crystal; space group; case; method; remark; result; expt.
ZrSSe; P3m1; -; PET-OMAD-S+D3(BJ) (machine-learned potential); without LO-TO splitting; ω_max(Γ) 323 cm^-1; -
PbRbCsBrI5; Imm2; -; PET-OMAD-S (machine-learned potential); without LO-TO splitting; ω_max(Γ) 131 cm^-1; -
ordered Ba1.5Sr0.5OCl2; Cm; -; DFT (PBE); -; first-shell ⟨d⟩ at the Cl site 3.516 Å; -
SnSSe; -; 2D sheet, both in-plane lattice constants changed by -1.6%; DFT (PBE); -; "harmonic mean of the directional hole effective masses 0.347 mₑ; strain energy 5.445 meV/atom; mean in-plane 2D stress (positive = tensile) -1.355 N/m"; -
Ge6SSe2Te3; C2; +1% (001) biaxial strain; DFT (PBE); -; "lattice parameter a 7.160 Å; unit-cell edge length b 13.08 Å; unit-cell parameter c 7.066 Å; D_calc 5.417 g/cm^3; average nearest-neighbour interatomic distance 2.665 Å; shortest Ge nearest-neighbour distance 2.466 Å"; -
PtCrK4F12; R-3m; +1.5% (0001) biaxial strain; DFT (PBE); -; computed electronic band gap 0.00 eV; -
rock-salt CdS; Fm-3m; -; DFT (PBE); -; E_form -0.51 eV/atom; CdS (greenockite, P63mc): formation enthalpy -161.9 kJ/mol, or -0.839 eV/atom (298.15 K)
CoIrRuW; Pmmm; -; DFT (PBEsol); -; bulk modulus K 345 GPa; -